Simulation summary

With DFT-LDA, we obtain for NbMoSe4 in C2/m a density of states within about 0.4 eV of the Fermi level of 0.576 states/eV per atom.